Simulation summary

compound & space group & theory & density of states at the Fermi level with spin-orbit coupling [per eV per atom] \\
\hline
PuPt5 & F-43m & r2SCAN meta-GGA & 0.71 \\